IrO2 (P42/mnm), Ag migration by the vacancy mechanism, on Ir's site, paired with a vacancy of Ir, rich limits set by the pure elements or spontaneous vacancies, ignoring other compounds by optB86b-vdW on r²SCAN geometries (remark: the same calculation in r2SCAN missed its lab check; a structure wasn't relaxed in its final electronic state; diffusion in real samples may be far faster) -> activation energy of diffusion with equilibrium vacancies, Ir-rich 7.38 eV, activation energy of diffusion with equilibrium vacancies, O-rich 4.55 eV